DFT results

Ti-Ni compound TiNi2 (Cmcm), +1% uniaxial strain along [010] by r2SCAN+rVV10 -> average volume per atom 12.0 Å³/atom